First-principles data

| formula | space group | system | theory | remark | result |
|---|---|---|---|---|---|
| a Ge dangling bond (backed by three Si) with N in place of the Ge near the interface of SiO2 on relaxed Si0.75Ge0.25(001) | - | 0.6 Å into the Si0.75Ge0.25 from interface 2 | HISS | one site in one model; shallow levels aren't counted | thermodynamically stable charge state for all Fermi levels in the Si$_{0.75}$Ge$_{0.25}$ gap 0.00 e |
| hydrolytic cleavage of the silicon–germanium bond of the SiGe model compound SiF$_3$-Ge(SiH$_3$)$_3$ by H2O in an aqueous medium | - | associative reaction in pure water with 3 more waters included explicitly | LC-ωPBE-D3(BJ)/SMD//B3LYP-D4 | this method missed its lab check; ωB97M-V's barriers for Ge and SiGe are far above those from measured etch rates | effective activation Gibbs energy at 25 °C (maximum rise above the lowest preceding minimum, reactants included) 71.3 kJ mol⁻¹; per-bond log10 TST rate (rate in s⁻¹) in water alone at T = 25 °C 0.3 |
| amorphous In-Ga-Zn-O (In:Ga:Zn = 10:1:1) | - | In atom (bonded to 6 O; 2.67 Å from the defect) at interstitial H (charge +1; as a hydroxyl; nearest metals In at 2.6 Å, Ga at 2.7 Å, In at 2.7 Å, In at 3.3 Å and In at 3.4 Å) | LAK on r2SCAN geometries | such values missed their lab check, which had only other elements; a learned potential made the glass; includes a lasting rearrangement of the glass | C_Q(¹¹⁵In) -88 MHz |
| HfZrO4 | Pc | Al on Zr's site next to Y on Hf's site, polar orthorhombic phase, Hf and Zr in alternate (001) planes, charge -1, spin 1/2, about C1 symmetry, nucleus: Zr with 7 O at 2.03 to 2.31 Å, 4.67 Å from the atom with the most spin | HSE06 | this charge is never the stable one; the isotropic part is numerically unsure by about 3 MHz; the isotropic part lacks core polarization | ⁹¹Zr isotropic hyperfine coupling constant -2.70 MHz |